Simulation summary

compound  symmetry  case  method  sphere-integrated magnetisation of the outermost cerium atoms [μ_B]
(100) CeSn₃ surface  Pm3̄m, #221  half a plane of CeSn termination above 2 Sn  r2SCAN  1.13